Task: estimate the r²SCAN result for Pd4Os2Ru (space group C2/m).
Answer: volume 14 Å3/atom

Task: estimate the SevenNet-0 (machine-learned potential) result for a (0 1 0)-oriented surface of Al2Ti (space group Pmmn) (7.5 Å film).
Answer: surface energy σ 1.2 J m⁻²